DFT results

amorphous SiO$_2$ surface with an OH density of 4.1 nm⁻², reaction O-H* + Ru(cymene)(chd) → O-Ru(cymene)(chd·H)* (Ru(cymene)(chd) = (1,3-cyclohexadiene)(p-cymene)ruthenium) at a full inhibitor layer of (dimethylamino)trimethylsilane (bound by SiMe3(NMe2) + H* → SiC3H9* + C2H7N; 2.8 per nm²), 1.45 nm² surface unit cell, gas-phase pressure of 10 Pa / transition-state theory on HSE06-D3(BJ)//r²SCAN+rVV10 (remark: not checked against measurements; a spectator ligand has slipped on or left its metal; one patch of a glass that a learned potential made; the product can fall back, so it assumes a further step that takes 1 s; the slab has a lower form; with estimated vibrations) / log10 of the site-normalised net rate (s⁻¹) at 150 °C, parallel reactions not considered: -35.9 / log10 of the site-normalised net rate (s⁻¹) at 250 °C, parallel reactions not considered: -32.2 / log10 of the site-normalised net rate (s⁻¹) at 350 °C, parallel reactions not considered: -29.6